First-principles data

| compound | space group | case | method | remark | result |
|---|---|---|---|---|---|
| Si(001)-(2×1):Cl surface, apart from the reacting sites | - | reaction B2H6(g) → BH3* + BH3(g) (dissociative adsorption) at the two atoms of one dimer (bare Si and bare Si), 2.36 nm² supercell | r2SCAN+rVV10 | - | zero-point correction to the adsorption energy before reaction 0.03 eV; zero-point correction to the reaction energy (from the separated reactants to the separated products) -0.18 eV |
| pristine NiAl (110) facet | - | surface Ni atom (bonded to 6 Al and 4 Ni, and to Ti of the adsorbate; 0.1 Å below the adsorbate-free surface's top heavy atom) beside reacted TiI4 (split into I3Ti (on Ni) and I (on Al and Ni)), θ = 1.08 nm⁻² | RPBE ΔSCF on r2SCAN+rVV10 geometries | its lab check passed, but had no case like this; other products may be lower | core-level Ni 2p3/2 binding energy (from the Fermi level, calibrated to one measured line) 853.28 eV; core-level Ni 2p3/2 binding-energy shift (relative to the substrate's own line) 0.41 eV |
| GaInZnO$_4$ | R3m | Co atom occupying a Zn lattice site | HSE06 | this method missed its lab check | lowest stable charge 0.00 e |
| Hf$_{0.5}$Zr$_{0.5}$O$_2$ (polar orthorhombic, No. 29) doped with Sc and Nb on 12.5% and 12.5% of the cation sites respectively | - | relaxed lattice parameters and positions (zero stress), one Hf$_{12}$Zr$_{12}$Sc$_4$Nb$_4$O$_{64}$ SQS, no configurational averaging | PBEsol | not checked against measurements | mean optical permittivity 5.55 |
| (101) face of alpha-cristobalite SiO$_2$ carrying 4.9 hydroxyls per square nanometre as single silanols | - | surface O atom (bonded to Si, and to Zn of the adsorbate; 0.2 Å below the adsorbate-free surface's top heavy atom) beside the adsorbed product of the step Zn-O-H* + Hf(NMe2)4 → Zn-O-Hf(NMe2)3* + HNMe2 (earlier: ZnMe2 binds at O-H and loses Me as CH4, then H2O replaces the grafted group's Me with OH, releasing CH4), θ = 0.61 nm⁻² | PBEsol ΔSCF on r2SCAN+rVV10 geometries | its lab check passed, but had no case like this; the product may have lower forms | core-level O 1s binding energy (from the vacuum level of the adsorbate-free surface, calibrated to one measured line) 536.16 eV; core-level O 1s binding-energy shift (relative to the substrate's own line) -1.78 eV |
| Mg in place of one Si atom 2.5 Å below the Si-terminated tetragonal WSi2(112) surface | - | - | rev-vdW-DF2 | this method missed its lab check on pure metals | substitution energy (Mg taken from solid Mg, Si returned to solid Si) 1.39 eV; segregation energy (from the like site 4.4 Å deep, negative if this site is favored) -0.03 eV |
| In-Ga-Zn oxide (amorphous, 1:1:4 metal atomic ratio) | - | O atom (bonded to 4 Zn at 1.95 to 2.05 Å), defect-free, melt-quenched sample 3 | r2SCAN with semicore states | such values missed their lab check; a learned potential made the glass | quadrupole coupling C_Q of ¹⁷O -1.97 MHz |
| Co | Fm$\bar{3}$m | vacancy-trapped nitrogen, FM, equilibrium vacancies, p(NH$_3$) = p(H$_2$) = 1 bar, compound formation neglected | r2SCAN on rescaled RPBE geometries | not checked against measurements; this functional tends to overestimate metals' moments | log10 of the solubility in N atoms per host atom (100 °C) -37.1; log10 of the solubility in N atoms per host atom (400 °C) -19.7; log10 of the solubility in N atoms per host atom (800 °C) -11.4 |
| a Si dangling bond (backed by two Si and one O) near the interface of La-doped HfO2/SiO2 on Si(001) | - | 0.5 Å into the Si from interface 1, the upper (001) face of Si against SiO2, total charge 0, reaction: Si• + H2 → Si-H + H | r2SCAN+rVV10 | one path at one site in one model; the released atom ends up bonded, not free; may include a change elsewhere in the stack; the same calculation in HSE06 missed its lab check | energy of the initial state relative to the neutral dangling bond alone and H2 in the gas -0.15 eV; energy of the transition state relative to the neutral dangling bond alone and H2 in the gas 0.79 eV; reaction energy from separated reactants to separated products 0.99 eV |
| a-TiO$_2$ (4.1 OH/nm²) | - | reaction [C4H10O3P]H* + Hf(NMe2)4 → [C4H10O3P]Hf(NMe2)3* + HNMe2 (Hf(NMe2)4 = tetrakis(dimethylamido)hafnium) at a full inhibitor layer of butylphosphonic acid (bound by BuPO3H2 + OH* → PC4H10O3* + H2O; 3.4 per nm²), less one molecule per cell,, surface cell area 1.46 nm² | r2SCAN+rVV10 | not checked against measurements; one patch of a glass that a learned potential made; the reference layer relaxed to a lower form | reaction energy (from the separated reactants to the adsorbed products) -2.42 eV; reaction energy (from the separated reactants to the separated products) -1.80 eV |
| Ni(dmap)2 adsorbed on Si-terminated NiSi2(111) | - | dmap: 1-dimethylamino-2-propoxide | detailed balance with unit sticking on rev-vdW-DF2 | this method missed its lab check on binding energies | log10 of the desorption rate constant in s⁻¹ (200 °C) 3.5; log10 of the desorption rate constant in s⁻¹ (300 °C) 6.0; log10 of the desorption rate constant in s⁻¹ (400 °C) 7.8 |
| electron attachment to an isolated GeCl$_2$(NH$_2$) molecule with dissociation into neutral GeCl$_2$ and the NH$_2$⁻ anion | - | - | r2SCAN-D4//ωB97X-D3(BJ) | not checked against measurements | thermochemical threshold energy at 0 K 1.14 eV |
| zinc-blende GaAs | F-43m | Sc on Ga's site | r2SCAN with HSE06 band edges | - | only stable charge 0.00 e |
| the gas-phase dissociative electron attachment e⁻ + BCl(OEt) → BCl + OEt⁻ | - | - | CCSD(T)//ωB97X-D3(BJ) | not checked against measurements | thermochemical threshold energy at 0 K 2.38 eV |
| a free-standing (111) film of 5 cation layers cut from monoclinic (P21/c) ZrO2 | - | with 1 × (O replaced by 2 Cl) on each face per 49 Å² cell | r2SCAN+rVV10 | not checked against measurements | mean bond length of O bound to 3 cations (at the face with the higher vacuum level) 2.12 Å; mean Bader charge of O bound to 3 cations (at the face with the higher vacuum level) -1.30 e; mean bond length of O bound to 4 cations (at the face with the higher vacuum level) 2.20 Å; mean Bader charge of O bound to 4 cations (at the face with the higher vacuum level) -1.35 e |
| bixbyite In2O3 | Ia-3 | N on O's site next to interstitial H, charge +1, spin 1/2, about C1 symmetry, nucleus: In with 5 O at 2.15 to 2.23 Å and 1 N at 2.19 Å, 2.19 Å from the atom with the most spin | PBEsol on HSE06 geometries | this charge is never the stable one | net spin on the atom (in its Voronoi cell) -0.005 electrons |
| a-SiN:H with 20 at.% H (Si$_{44}$N$_{62}$H$_{26}$ model) | - | reaction Si-H + HF → Si-F + H2 of one molecule with one Si-H bond, attack at Si bearing 1 H and 3 N, leaving H attached to 1 Si, at one 1.49 Å bond selected for a low-energy product | transition-state theory on r2SCAN+rVV10 | not checked against measurements; the glass is a bond-switching model; no tunnelling or back reaction | log10 of the prefactor in s⁻¹ (including the zero-point term, 900 °C) 13.7 |
| amorphous In-Ga-Zn oxide (In:Ga:Zn = 10:1:1) | - | O atom (neighbours Ga at 1.87 Å (which has 4 O), In at 2.11 Å (4 O), In at 2.15 Å (5 O); 2.5 Å from the defect) at an O vacancy (charge 0; the missing O was bonded to 3 In; nearest metals In at 1.8 Å, In at 2.3 Å, In at 2.3 Å, In at 3.1 Å and In at 3.6 Å) | r2SCAN | such values missed their lab check; a learned potential made the glass; it may ionize in a larger cell | quadrupole coupling C_Q of ¹⁷O 3.60 MHz; field-gradient asymmetry η 0.56 |
| oxygen vacancy near the a-HfO$_2$/a-InGaZn$_4$O$_7$ interface | - | a-HfO$_2$ side, 5.4 Å from interface 1, site with 3 Hf nearest neighbors | HSE06 | one site in one model; this method missed its lab check | isotropic Hf-177 hyperfine coupling of the atom with the most spin (charge state +1) 140.8 MHz |
| cesium–thallium neutral-atom pair in isolation | - | most stable electronic state found | scalar-relativistic r2SCAN | - | highest occupied orbital energy (0.4 Å apart) -4.58 eV; highest occupied orbital energy (0.45 Å apart) -4.87 eV; highest occupied orbital energy (0.5 Å apart) -4.60 eV; highest occupied orbital energy (0.6 Å apart) -5.12 eV; highest occupied orbital energy (0.7 Å apart) -1.96 eV; highest occupied orbital energy (0.8 Å apart) -3.25 eV |
| P21/c ZrO$_2$ with 6.25% of the cations replaced by Ti | - | epitaxially strained to the (001) plane of the polar phase at -2% biaxial strain, in its own lowest-energy orientation, single Zr$_{30}$Ti$_2$O$_{64}$ SQS | LDA | not checked against measurements | mean static permittivity (at fixed strain) 19.6; static permittivity normal to the film (at fixed strain, with its long axis along the film's normal and its twofold axis in the film's plane) 16.2; mean optical permittivity 5.47; lowest principal static permittivity (at fixed strain) 16.0; middle principal static permittivity (at fixed strain) 20.7; highest principal static permittivity (at fixed strain) 22.1 |
| MoOCl$_4$ adsorbate on a clean RuO$_2$(110) substrate | - | undissociated, 0.85 molecules/nm² | r2SCAN+rVV10 | the slab's magnetism is unchecked; the slab's magnetism is probably much exaggerated; at best metastable, as a reacted form is lower in r2SCAN+rVV10 | net Bader charge on the adsorbate -0.52 e; work function change on adsorption 0.60 eV; magnitude of the adsorbate's Hirshfeld spin moment 0.83 μB |
| wurtzite ZnO | P63mc | N on O's site next to interstitial Zn, charge +2, spin 1/2, about C1 symmetry, nucleus: Zn with 3 O at 1.88 to 2.04 Å, 1 N at 2.04 Å and 1 Zn at 2.51 Å, 2.04 Å from the atom with the most spin | HSE06 | the isotropic part lacks core polarization | principal ⁶⁷Zn hyperfine value (smallest in size) -11.8 MHz; principal ⁶⁷Zn hyperfine value (middle in size) -17.2 MHz; principal ⁶⁷Zn hyperfine value (largest in size) -19.2 MHz |
| MoSi$_2$ | I4/mmm | substitutional Ga on the Mo site at a stacking fault on the (110) plane, one half-crystal displaced by 1/4[1$\bar{1}$1] relative to the other | r2SCAN | not checked against measurements | segregation energy (on the site nearest the fault plane, negative if bound) 0.087 eV; segregation energy (on the lowest site near the fault, negative if bound) -0.205 eV |
| LaNi2Si | R-3m | - | RPBE | not checked against measurements | electron-phonon coupling constant λ 0.368; transport electron-phonon coupling constant λ_tr (along a) 0.357; transport electron-phonon coupling constant λ_tr (along c) 0.456; logarithmic average phonon energy ω_log 14.2 meV |
| metathesis reaction TiCl$_4$ + AlI$_3$ → TiCl$_3$I + AlClI$_2$ in the gas phase | - | - | collision-limit rate theory on PW6B95-D3(BJ)//ωB97X-D3(BJ) | not checked against measurements; no saddle was found, and the real rate may be far lower | log10 of an upper bound on the rate constant in cm³ molecule⁻¹ s⁻¹ (100 °C, high-pressure limit) -9.7; log10 of an upper bound on the rate constant in cm³ molecule⁻¹ s⁻¹ (200 °C, high-pressure limit) -9.7; log10 of an upper bound on the rate constant in cm³ molecule⁻¹ s⁻¹ (300 °C, high-pressure limit) -9.7; log10 of an upper bound on the rate constant in cm³ molecule⁻¹ s⁻¹ (400 °C, high-pressure limit) -9.6 |
| perovskite-type CaTiO$_3$ incorporating 2 H in the interstices and 1 vacancy on the Ca sublattice per 8 formula units | - | minimum-energy configuration among those sampled, fully optimized, P1 symmetry, a ≤ b ≤ c in pseudocubic notation | PBEsol | the same calculation in r2SCAN+rVV10 missed its lab check; the cell is polar, so this may be a frozen ferroelectric's response | soft-mode frequency along a 108 cm-1; soft-mode frequency along b 85 cm-1; soft-mode frequency along c 215 cm-1; soft-mode share of the ionic permittivity along a 0.21; soft-mode share of the ionic permittivity along b 0.42; soft-mode share of the ionic permittivity along c 0.15 |
| AlTa$_2$C | P6$_3$/mmc | W$_{\mathrm{i}}$ migration | r2SCAN | - | magnetic moment of W (at the transition state) 0.0 μB; relaxation volume (at the transition state) 17.4 Å³; shortest W-Al distance (at the transition state) 2.47 Å; shortest W-Ta distance (at the transition state) 2.64 Å |
| non-crystalline SiOCN with 11 atom % H (represented by Si$_{40}$O$_{40}$N$_{18}$C$_{10}$H$_{14}$) | - | reaction Si-N + HCl → Si-Cl + H-N of one molecule with one Si-N bond, at one Si–N bond taken as typical, 1.74 Å long and at 107° and 139° to the leaving atom's other bonds, attacked Si coordinated to 3 O and 1 N, leaving N to 1 H and 2 Si | PBE0-D3(BJ) on r2SCAN+rVV10 geometries | the glass is a bond-switching model; the attacked bond doesn't fully break | computed gap of the cell at Γ (at the transition state) 6.43 eV; computed gap of the cell at Γ (in the product) 6.49 eV |
| Ge | - | Co substitutional, N↑ − N↓ equivalent to 0 μB at q = +1 and 1 μB at q = 0 | HSE06 | may be a broken-symmetry spin state; one charge would lose its carrier to a band; this level is far from its measurements; such barriers missed their lab check, and real ones can be far lower | classical capture barrier from the configuration-coordinate curves (hole capture at charge 0) 0.53 eV; Marcus capture barrier (hole capture at charge 0) 0.59 eV |
| 4H-SiC | - | Mg atom occupying a Si lattice site, 4H, Si(k) site, q = -2, defect concentration 1×10²⁰ cm⁻³, free-carrier scattering neglected, directionally averaged | r2SCAN + T-matrix and Boltzmann transport | this method missed its lab check on dopants that give free carriers | lattice thermal conductivity at 300 K (with only the defect's mass change) 422 W/(m K) |
| MoSSe/MoSe$_2$ heterobilayer with AbA BaB stacking (MoSSe on top, Se-Mo-S from bottom to top) | - | stacking listed bottom to top, anions in uppercase, layers strained to a common in-plane lattice constant | rev-vdW-DF2 | not checked against measurements | electrostatic potential step (vacuum above minus below) -739.1 mV; interlayer shear mode of rigid layers 19.4 cm-1; interlayer breathing mode of rigid layers 32.5 cm-1 |